Simulation summary

r2SCAN gives an N dangling bond (backed by two Ga and one Al) with added F near the interface of Si3N4 on the polar faces of Al0.25Ga0.75N (1.1 Å into the Al0.25Ga0.75N from interface 2, the N face, (000-1), of Al0.25Ga0.75N against Si3N4) (remark: one site in one model; a lower structure may be missing; the passivant doesn't stay bonded at the defect; the defect moves or rebonds away from this site; its depth differs with its charge; the same calculation in HSE06 missed its lab check) a transition level above valence band of Al0.25Ga0.75N (-1/-2) of 1.69 eV. PBEsol predicts that 6 Zn atoms clustered on an α-cristobalite SiO2(101) surface having 4.9 single surface hydroxyls (one OH per Si) per nm² (minimum-energy configuration found, non-reacted with the surface) (remark: the same calculation in r2SCAN+rVV10 missed its lab check; a larger cell may hold a lower, longer shape) has an energy to detach one atom as an isolated adatom of 0.33 eV. HSE06 ΔSCF on r2SCAN+rVV10 geometries gives a C atom (bonded to 3 H and C; one of 4 alike) of intact adsorbed Si(OEt)4 on OH-terminated m-ZrO2(-111) (4.5 bridging OH nm⁻²) (adsorbed at an areal density of 0.75/nm²) (remark: not checked against measurements; a bond of the surface opens) a core-level C 1s binding-energy shift (relative to C bonded to 3 H and C in gaseous Si(OEt)4) of -0.44 eV. PBEsol predicts that ZB GaN containing 25% magnesium and 8.33% tungsten (cation basis) (fully relaxed, single Ga32Mg12W4N48 SQS) (remark: not checked against measurements) has an energy relative to the wurtzite phase of -22.5 meV per formula unit. HSE06 gives Au_{i} diffusion in InP (path: the lowest for long-range travel, charge +1) a migration barrier of 0.65 eV. PBEsol on r2SCAN geometries predicts that vacancy-mediated titanium diffusion in cubic RuSi in Pm-3m (substitutional on the Si site, paired with V_Si) (remark: not checked against measurements) has a solute-vacancy binding energy (positive if they attract) of 0.10 eV. harmonic transition-state theory on optB88-vdW//rev-vdW-DF2 predicts that Mo((CH3)3CN)2(N(CH3)2)2* → Mo((CH3)3CN)2(CH3NCH2)(N(CH3)2)* + H* on Mo(321) with 5.4 CH3/nm² preadsorbed (lateral cell area: 1.67 nm²) (remark: the same calculation in rev-vdW-DF2 missed its lab check on clean surfaces' barriers; the barrier may be far too high, as the path may not begin at the reactant's lowest pose; the layer rearranges into a higher form than its reference, and a lower one may exist; the search may have missed a lower arrangement of the layer; may be too fast, as any rise to the separated fragments isn't counted) has a log10 of the reaction probability per collision from the gas (300 °C, if the layer doesn't block it) of -8.0. B3LYP-D4/C-PCM predicts that the intermediate in H3O⁺-mediated acid hydrolysis of the Si-O bond of Si(OSiH3)(OH)2-OSiH3, a SiO2 cluster model, in aqueous solution (1 further explicit water, etchant at 1 mol/L, associative path; at this point: adduct) has a Si-O distance (bond to the leaving group) of 1.838 Å. r2SCAN+rVV10 gives a neutral S atom on Sb's site in clean GaSb (110) (lateral cell area of 1.58 nm²) a mean length of the S atom's bonds to the host (in the top atomic layer) of 2.41 Å, a mean length of the S atom's bonds to the host (in the second atomic layer) of 2.49 Å, a mean length of the S atom's bonds to the host (in the third atomic layer) of 2.52 Å, a mean length of the S atom's bonds to the host (in the fourth atomic layer) of 2.52 Å and a mean length of the S atom's bonds to the host (in the sixth atomic layer) of 2.51 Å. HSE06 gives the N_{O}–V_{Al} pair in rhombohedral LaAlO3 (ground-state structure at each charge state q) (remark: rough, as the host's stress is far from linear; it may have changed its form; not checked against measurements) a change in formation energy at -2% biaxial strain in the (001) plane (charge +2, Fermi level at the valence band top) of 322 meV. r2SCAN on HSE06 geometries gives Mg on Zn's site next to W on In's site in InGaZnO4 in P2/m (Ga and Zn ordered in rows, charge +1, spin 1, on the In site with 6 O at a mean 2.19 Å, about C1 symmetry, nucleus: Zn with 4 O at 1.96 to 2.04 Å, 3.55 Å from the atom with the most spin) (remark: sensitive to the k-mesh; the isotropic part lacks core polarization) an isotropic ⁶⁷Zn hyperfine coupling a of 3.28 MHz and an axial ⁶⁷Zn hyperfine coupling b (A∥ = a + 2b) of 0.17 MHz. DD-r2SCAN gives the Si_{B}–V_{B} pair in cubic BAs in F-43m (ground-state structure at each charge state q) (remark: not checked against measurements) a transition level above valence band (-1/-2) of 1.23 eV, a pressure coefficient of the transition level's height above the valence band (-1/-2) of 2 meV/GPa and a pressure coefficient of the transition level's depth below the conduction band (-1/-2) of -8 meV/GPa. r2SCAN molecular dynamics gives the recoil ejection of O from the surface of (0001) surface of ruthenium, initially bare, with 7.9 oxygen atoms added per square nanometer (individual trajectory of oxygen recoiling perpendicularly outward from the very top of the slab, initial kinetic energy 5.819 eV, 3 O–Ru bonds to the surface, 0 K, 0.76 nm² cell) a kinetic energy of the O along the normal (at 6.74 fs) of 4.22 eV, a kinetic energy of the O along the normal (at 15.64 fs) of 1.85 eV, a kinetic energy of the O along the normal (at 29.13 fs) of 0.91 eV, a kinetic energy of the O along the normal (at 43.7 fs) of 0.55 eV and a kinetic energy of the O along the normal (at 67.7 fs) of 0.35 eV. PBE0-D3(BJ)//ωB97X-D3(BJ) predicts that the gas-phase dissociative electron attachment e⁻ + Ti(CH2Ph)Cl3 → Ti(CH2Ph)Cl2⁻ + Cl (remark: not checked against measurements) has a thermochemical threshold energy at 0 K of 2.40 eV. HSE06 (partly with r2SCAN force constants) + T-matrix and Boltzmann transport gives Cd_{In} in InAs (q = -1, defect density 1×10²⁰ cm⁻³, without phonon-carrier scattering) (remark: the same calculation in r2SCAN missed its lab check on dopants that give free carriers) a mean phonon-defect scattering rate from the mass change alone (0.5 THz) of 2.5e-05 ns⁻¹, a mean phonon-defect scattering rate from the mass change alone (1 THz) of 0.00069 ns⁻¹, a mean phonon-defect scattering rate from the mass change alone (1.5 THz) of 0.013 ns⁻¹ and a mean phonon-defect scattering rate from the mass change alone (2 THz) of 0.028 ns⁻¹. r2SCAN predicts that the Cl_{O}–V_{O} pair in cuprite (Cu2O) (ground-state structure at each charge state q) (remark: not checked against measurements) has a lowest principal value of the elastic dipole (positive if it expands the crystal) (charge -1, Fermi level at the valence band top) of -16.1 eV, a middle principal value of the elastic dipole (positive if it expands the crystal) (charge -1, Fermi level at the valence band top) of -11.4 eV and a highest principal value of the elastic dipole (positive if it expands the crystal) (charge -1, Fermi level at the valence band top) of -6.9 eV. B2GP-PLYP-D3(BJ)//ωB97X-D3(BJ) predicts that gaseous IrCp(vtms)(CO) (name: carbonyl(cyclopentadienyl)(vinyltrimethylsilane)iridium) (remark: not checked against measurements; the ion is at best metastable; a dipole-bound anion wouldn't show in this basis) has an adiabatic electron affinity of 0.06 eV. PBEsol predicts that 60° dislocations with b = 1/2⟨110⟩ in cubic Au in Fm-3m (slip vector 1/2⟨110⟩ on (111), line sense along ⟨110⟩, dipole configuration with 22 Å between the two cores) (remark: not checked against measurements) has an excess volume per unit length of 2.5 Å³/Å. RPBE gives an adsorbed Mg monomer at a type-B step (triangular microfacet) on Rh(111) (remark: the same calculation in r2SCAN+rVV10 missed its lab check on metal adatoms) an adsorption energy at the step's foot, from the free atom (negative if bound) of -2.657 eV. ωB97X-D3(BJ) gives an intermediate of the gas-phase ligand exchange Rh(acac)(cod) + AlI3 → Rh(cod)I + Al(acac)I2 (singlet, with both the old and the new bonds; acac: acetylacetonate, cod: 1,5-cyclooctadiene) a Al-O distance (bond that the reaction forms) of 1.76 Å and a Al-O Mayer bond order (bond that the reaction forms) of 0.84. ωB97M-V//ωB97X-D3(BJ) predicts that the reaction of SiF4 with Si2Cl6 to form SiCl3SiF3 and SiCl3F in the gas phase (remark: not checked against measurements) has a reaction enthalpy at 298 K of 20.9 kJ/mol, a Gibbs energy of reaction at 100 °C and 1 bar of 12.0 kJ/mol, a Gibbs energy of reaction at 200 °C and 1 bar of 9.4 kJ/mol, a Gibbs energy of reaction at 300 °C and 1 bar of 6.6 kJ/mol and a Gibbs energy of reaction at 400 °C and 1 bar of 3.8 kJ/mol. HSE06 ΔSCF on r2SCAN geometries gives a Ga atom (with a share of the trapped electrons; neighbours O at 1.84, 1.91 and 1.95 Å; nearest metal Ga at 2.52 Å; 1.59 Å from the defect) at an O vacancy (charge 0; the missing O was bonded to 2 Ga and 1 Zn; nearest metals Ga at 1.5 Å, Ga at 1.6 Å, Zn at 2.4 Å, Zn at 3.1 Å and Ga at 3.2 Å) in amorphous Ga-Zn oxide (Ga:Zn = 2:1) (remark: not checked against measurements; a learned potential made the glass) a core-level Ga 2p binding-energy shift (relative to its element's mean in the defect-free film) of -0.55 eV. HSE06 predicts that Ca_{Y} in cubic Y2O3 (at the Y site with 6 O neighbors (average distance 2.28 Å), spin moment 1 μB in the 0 charge state and 0 μB in the -1 charge state) (remark: the same atoms are lower as another defect) has a transition level above valence band (0/-1) of 0.61 eV and a transition level below conduction band (0/-1) of 5.05 eV. CCSD(T)//ωB97X-D3(BJ) predicts that the gas-phase dissociative electron attachment e⁻ + MnCp2 → MnCp + Cp⁻ (remark: not checked against measurements; some of this molecule's thresholds have a large triples correction; a ground state's spin is unsure) has a thermochemical threshold energy at 0 K of 1.22 eV. RPBE-D3//r2SCAN+rVV10 predicts that CF2/4H-SiC(11-20) (bare) (coverage 0.93 per nm², reacted: split into CF (on C and Si) and F (on Si), 1 C-F bond opened) (remark: the same calculation in r2SCAN+rVV10 missed its lab check; other products may be lower) has a reactive adsorption energy from the gas (negative if exothermic) of -4.14 eV. r2SCAN gives an In atom (bonded to 5 O; 3.82 Å from the defect) at an O vacancy holding one H (charge +1; as H on metal; the missing O was bonded to 4 Zn; nearest metals Zn at 1.9 Å, Zn at 2.0 Å, Zn at 2.0 Å, Zn at 3.0 Å and Zn at 3.5 Å) in non-crystalline In-Zn oxide of metal composition In:Zn = 1:3 (remark: such values missed their lab check, which had only other elements; a learned potential made the glass; the sign means little, as η is near 1) a quadrupole coupling C_Q of ¹¹⁵In of 298 MHz and a field-gradient asymmetry η of 0.99. LAK on r2SCAN geometries gives an O atom (bonded to 2 Ga and 1 Zn; 2.06 Å from the defect) at an O vacancy holding two H (charge +2; as one H on metal and a hydroxyl; the missing O was bonded to 1 Ga and 3 Zn; nearest metals Zn at 1.8 Å, Zn at 1.9 Å, Ga at 2.2 Å, Zn at 2.9 Å and Ga at 3.3 Å) in amorphous In-Ga-Zn-O (In:Ga:Zn = 1:3:2) (remark: such values missed their lab check; a learned potential made the glass) a quadrupole coupling C_Q of ¹⁷O of 4.39 MHz. r2SCAN with half a core hole predicts that an O atom (neighbours Ga at 1.85 Å (which has 4 O), Ga at 1.88 Å (4 O), Zn at 1.94 Å (4 O)) in non-crystalline Ga-Zn oxide of metal composition Ga:Zn = 1:1 (sample 1, generated by quenching, no defect introduced, smeared by 1 eV, energy axis anchored to the peak position measured for ZnO) (remark: such values missed their lab check; a learned potential made the glass) has an onset of the O K-edge absorption (where the cross-section reaches 0.25 Mb) of 532.52 eV, a centroid of the O K-edge absorption (over 528 to 548 eV) of 539.21 eV and a peak energy of the O K-edge absorption (the only peak) of 537.9 eV. TASK gives a vacant Ge site near the boundary between HfO2 and a Ge(001) substrate (1.8 Å inside the Ge from Ge/HfO2 interface 1 (top (001) face of Ge), site with 4 bonds to Ge) (remark: one site in one model; one charge is only metastable; the defect moves or rebonds away from this site; includes a wider rearrangement of the stack; the same calculation in HSE06 missed its lab check) a transition level above valence band of Ge (+4/+3) of -0.28 eV and a transition level above valence band of Ge (+3/+2) of -0.01 eV. HSE06+D3(BJ)//r2SCAN+rVV10 predicts that a supported Nb_4 cluster on bare GaN(10-10) (minimum-energy configuration found, non-reacted with the surface) (remark: the same calculation in r2SCAN+rVV10 missed its lab check; the flat form isn't level) has a binding energy per atom against free atoms (positive if bound) of 5.25 eV. B3LYP-D4/C-PCM predicts that SiF3-Si(GeH3)3(aq) (reactant state, dash marks the bond to be attacked) has a Si-Si distance (bond to the leaving group) of 2.312 Å. r2SCAN+rVV10 predicts that the band of the O-H stretch of OH bonded to Hf and La (one mode per cell) at the reacting site after the step O-HfCl3* + H2O → O-HfCl2(OH)* + HCl (earlier: HfCl4 binds at O-H and loses Cl as HCl) on hydroxylated hexagonal La2O3(0001) surface with 10.0 OH/nm² (A_cell = 1.2 nm²) (remark: one of several forms of this termination; the product may have lower forms) has a mean length of the stretching bonds of 0.961 Å and a Cartesian force constant between the bond's two atoms (along the bond) of 50.1 eV/Å².